Computed values

Compound; Symmetry; Case; Theory; Remark; Result; experimental value
Sn3Ca2O8; C2/m; ε_[010] = +2%, uniaxial; r²SCAN; without LO-TO splitting; highest-frequency Γ mode without LO–TO splitting 622 cm⁻¹; -
chalcopyrite silver gallium sulfide; -; ε_[110] = -1.2%, uniaxial; TASK; -; calculated band-gap energy 2.35 eV; unstrained AgGaS2 (I-42d): band gap = 2.7 eV (300 K, thermal gap)